Calculated properties

OsSi in Pm3̄m, #221 (0.2 at.% Si-rich) was studied in RPBE + dilute-defect thermodynamics (remark: the same calculation in r2SCAN missed its lab check on diffusion in compounds; uses lower magnetic states in which it wasn't relaxed), where its total effective activation energy Q for diffusion by the Os antisite/vacancy defect pair at 300 °C, sum of formation and migration terms equals 8.95 eV.